First-principles data

Compound & Symmetry & System & Theory & Result \\
\hline
Ba2BeSiO2N2 & C2 & - & r2SCAN+rVV10 & E$_{form}$ -2.17 eV/atom \\
rhombohedral ScHfN$_2$ (scandium hafnium nitride) & R$\bar{3}$m & (10$\bar{1}$4) facet & r²SCAN & WF 1.92 eV \\
hexagonal Pd-Sn compound PdSn & P6$_3$/mmc & (10$\bar{1}$0) facet & r²SCAN & surface formation energy 0.98 J/m2 \\
tetragonal WBO$_4$ & I4$_1$/amd & (101) facet & r2SCAN+U & surface formation energy 1.05 J/m2 \\